Simulation summary

Compound	Space group	Functional	Remark	Result
SnSi₃	P6̄m2, No. 187	DFT (PBEsol)	-	cell volume per atom 23.2 Å³/atom
NiSn₄	Fmmm, No. 69	DFT (PBEsol)	-	calculated density 7.629 g cm⁻³; mean distance to the closest neighbouring atom 2.685 Å; cell length a 6.135 Å; b lattice parameter 6.209 Å; length of lattice vector c 12.19 Å; Ni-site bond length averaged over the 8 nearest neighbours 2.685 Å
half-Heusler CuMgBi	F-43m	DFT (PBEsol)	-	density of states within about 0.2 eV of the Fermi energy 0.193 states/eV per atom; mean Fermi velocity ⟨vF⟩ 7.879 10⁵ m/s
Ni₂AuSn₂	P3m1, No. 156	DFT (PBEsol)	without LO-TO splitting	highest-frequency Γ mode without LO–TO splitting 241 1/cm